Simulation summary

BrO4Tl (Pnma), Cd_Tl, 1 in 4 by DFT (PBEsol) (remark: doubtful) -> net magnetic moment of the simulation cell (spin only) 0.332 Bohr magnetons, maximum site-projected spin moment 0.061 Bohr magnetons
In2Si2O7 (Fd-3m), Co substituting for In, 1 in 8 by DFT (PBEsol) -> net magnetic moment of the simulation cell (spin only) 4 Bohr magnetons, maximum site-projected spin moment 2.785 Bohr magnetons
4Hb-Se2Ta (P63/mmc), Ti_Ta (site 2 of 2), 1 in 12 by rVV10 (remark: doubtful) -> net magnetic moment of the simulation cell (spin only) 1.623 Bohr magnetons, maximum site-projected spin moment 0.495 Bohr magnetons
Bi2S3Sb2Te3, Cd_Bi in a sheet, 1 in 4 by DFT (PBEsol) (remark: doubtful: the moment doesn't fit the electron count, so bands are partly filled on this k-mesh) -> net magnetic moment of the simulation cell (spin only) 0.522 Bohr magnetons, maximum site-projected spin moment 0.065 Bohr magnetons
BiGaO3 (Pcca), Zr substituting for Bi, 1 in 8 by TASK -> net magnetic moment of the simulation cell (spin only) 1 Bohr magnetons, maximum site-projected spin moment 0.350 Bohr magnetons
Ni3V2O8 (Cmce), Ga substituting for V, 1 in 4 by optPBE-vdW -> net magnetic moment of the simulation cell (spin only) 9.999 Bohr magnetons, maximum site-projected spin moment 1.470 Bohr magnetons
Ga2S3, Zn_Ga (6-fold site) in a sheet, 1 in 16 by DFT (PBEsol) (remark: doubtful) -> net magnetic moment of the simulation cell (spin only) 0.141 Bohr magnetons, maximum site-projected spin moment 0.017 Bohr magnetons
CdCl5Cs3 (I4/mcm), neutral v_Cs (8-fold site), 36-atom cell by AM05 (remark: doubtful: the moment doesn't fit the electron count, so bands are partly filled on this k-mesh) -> net magnetic moment of the simulation cell (spin only) 0.680 Bohr magnetons, maximum site-projected spin moment 0.282 Bohr magnetons
La2O7Sn2 (Fd-3m), Sc_Sn, 1 in 8 by DFT (PBEsol) (remark: doubtful: the moment doesn't fit the electron count, so bands are partly filled on this k-mesh) -> net magnetic moment of the simulation cell (spin only) 0.773 Bohr magnetons, maximum site-projected spin moment 0.070 Bohr magnetons
2H-CuAlO2 (P63/mmc), Ta substituting for Cu, 25% Ta by TASK (remark: doubtful: the moment doesn't fit the electron count, so bands are partly filled on this k-mesh) -> net magnetic moment of the simulation cell (spin only) 0.766 Bohr magnetons, maximum site-projected spin moment 0.472 Bohr magnetons
zinc blende AlN, Co_Al, 1 in 27 by HSE06 hybrid DFT -> net magnetic moment of the simulation cell (spin only) 4 Bohr magnetons, maximum site-projected spin moment 2.930 Bohr magnetons
CaHfO3 (Imma), neutral Hf vacancy, 30-atom cell by r2SCAN meta-GGA -> net magnetic moment of the simulation cell (spin only) 4.001 Bohr magnetons, maximum site-projected spin moment 0.526 Bohr magnetons
PbFCl-type ClGdO, Se_Cl, 1 in 8 by r2SCAN meta-GGA -> net magnetic moment of the simulation cell (spin only) 57 Bohr magnetons, maximum site-projected spin moment 6.923 Bohr magnetons
ZnMn2SnO6 (R3), Se substituting for O (3-fold site), 1 in 24 by DFT-LDA -> net magnetic moment of the simulation cell (spin only) 32 Bohr magnetons, maximum site-projected spin moment 4.136 Bohr magnetons
Cs2Bi2O5 (P1), N substituting for O (site 5 of 5), 20% N by r2SCAN meta-GGA (remark: doubtful) -> net magnetic moment of the simulation cell (spin only) 0.280 Bohr magnetons, maximum site-projected spin moment 0.128 Bohr magnetons
Mg2OS (Pmmn), As_S, 1 in 8 by TASK -> net magnetic moment of the simulation cell (spin only) 0.986 Bohr magnetons, maximum site-projected spin moment 0.342 Bohr magnetons
BaCa2H14Ti2 (I4/mmm), neutral v_H (2-fold site), 38-atom cell by r2SCAN+rVV10 -> net magnetic moment of the simulation cell (spin only) 1 Bohr magnetons, maximum site-projected spin moment 0.468 Bohr magnetons
Pd2S4U (C2/c), Se_S, 1 in 16 by DFT-LDA (remark: doubtful: the moment doesn't fit the electron count, so bands are partly filled on this k-mesh) -> net magnetic moment of the simulation cell (spin only) 7.689 Bohr magnetons, maximum site-projected spin moment 1.604 Bohr magnetons
KLaO6Ti2 (C2/m), N_O (4-fold site), 1 in 18 by DFT-LDA -> net magnetic moment of the simulation cell (spin only) 1 Bohr magnetons, maximum site-projected spin moment 0.855 Bohr magnetons
antifluorite GeMg2, Zr_Mg, 1 in 16 by r2SCAN meta-GGA (remark: doubtful: the moment doesn't fit the electron count, so bands are partly filled on this k-mesh) -> net magnetic moment of the simulation cell (spin only) 1.63 Bohr magnetons, maximum site-projected spin moment 0.598 Bohr magnetons
FeLa2LiO6 (R-3), Pb_Fe, 1 in 4 by r2SCAN+rVV10 (remark: not the ground state) -> net magnetic moment of the simulation cell (spin only) 10 Bohr magnetons, maximum site-projected spin moment 2.443 Bohr magnetons
CrHf4N5 (R-3m), neutral v_Cr, 40-atom cell by DFT (PBEsol) (remark: doubtful) -> net magnetic moment of the simulation cell (spin only) 5.25 Bohr magnetons
Ga3AlN4 (Pmm2), Si substituting for N (next to 1 Al and 3 Ga), 1 in 16 by DFT (PBEsol) -> net magnetic moment of the simulation cell (spin only) 1 Bohr magnetons, maximum site-projected spin moment 0.223 Bohr magnetons
In2GaAl3P6 (P3m1), neutral In vacancy (site 2 of 2), 36-atom cell by DFT-LDA (remark: doubtful) -> net magnetic moment of the simulation cell (spin only) 0.999 Bohr magnetons